Computed values

| Formula | Case | Functional | Remark | Unsigned vacuum potential jump ΔV_vac between opposite faces [eV] |
|---|---|---|---|---|
| freestanding (-111)-oriented monoclinic ZrO2 (P21/c) thin film with a thickness of 5 cation layers | H2O coverage of 5 per 44 Å² on each side | LDA on r2SCAN+rVV10 geometries | not checked against measurements; some molecules are loosely bound and turn easily; sensitive to the arrangement of H | 0.00 |
| freestanding (111)-oriented monoclinic HfO2 (P21/c) thin film with a thickness of 5 cation layers | NH3 coverage of 3 per 49 Å² on each side | r2SCAN on r2SCAN+rVV10 geometries | not checked against measurements; sensitive to the arrangement of H | 0.01 |
| free-standing (001) slab of tetragonal (P42/nmc) Hf0.5Zr0.5O2 with 6 cation layers | Miller indices referred to a 3.6 × 3.6 × 5.2 Å cell, alternating Hf and Zr planes, 1 HF adsorbed per 26 Å² cell on each surface | r2SCAN on r2SCAN+rVV10 geometries | not checked against measurements; the film left that phase as it relaxed, and what it became depends on the search; sensitive to the arrangement of H | 0.00 |
| unsupported (100) thin film of fluorite-structured CeO2 (Fm-3m) with 6 cation layers | H2O coverage of 2 per 29 Å² on each side | PBEsol on r2SCAN+rVV10 geometries | not checked against measurements; sensitive to the arrangement of H | 0.00 |